- triclinic Ta2TiRa3O9 in P-1: r2SCAN+U distance to the next valence band of its spin 0.04 eV
- Ho3ReO7 in C2221: r2SCAN distance to the next valence band of its spin 0.20 eV
- cubic TcK2Br6 in Fm-3m: r2SCAN+rVV10 distance to the next valence band of its spin 0.00 eV
- SrTcO3 in Pnma: r2SCAN distance to the next valence band of its spin 0.00 eV
- elpasolite CeNaCs2Cl6: r2SCAN+U distance to the next valence band of its spin 2.25 eV, distance to the valence top of the other spin 2.26 eV
- tetragonal MnMg2CaSe4 in I4/mmm: r2SCAN distance to the next valence band of its spin 0.16 eV
- tavorite-type lithium cobalt fluorosulfate: r2SCAN+U distance to the next valence band of its spin 0.06 eV
- triclinic C28H26CuN4O6 in P-1: r2SCAN+rVV10 distance to the next valence band of its spin 0.86 eV, distance to the valence top of the other spin 0.79 eV
- cubic RuYRa2O6 in Fm-3m: r2SCAN distance to the next valence band of its spin 0.22 eV
- monoclinic Ni3OF5 in P2_1: r2SCAN+U distance to the next valence band of its spin 0.38 eV
- cubic MnRb2Br6 in Fm-3m: r2SCAN+U+rVV10 distance to the next valence band of its spin 0.00 eV
- MgGaTiO4 in P4122: r2SCAN+U distance to the next valence band of its spin 0.05 eV
- trigonal TcRbCsI6 in P312: r2SCAN+rVV10 distance to the next valence band of its spin 0.00 eV
- triclinic C6H16Cu2N2O12 in P-1: r2SCAN+rVV10 distance to the next valence band of its spin 0.01 eV
- La2Tc2O7 in Fd-3m: r2SCAN distance to the next valence band of its spin 0.00 eV
- monoclinic AgVO5As in P2_1/c: r2SCAN+U distance to the next valence band of its spin 0.00 eV